[r2SCAN+rVV10] TlPmGeBr6 in P312, trigonal: energy separation between the two highest valence bands = 1.04 eV